Simulation summary

- Ga1 I5 Rb4 (No. 79): HSE06 calculated direct band gap 4.110 eV
- S1 Te2 Zn3 (100) surface (No. 44), 12.4-Å-thick slab: r²SCAN calculated direct band gap 2.346 eV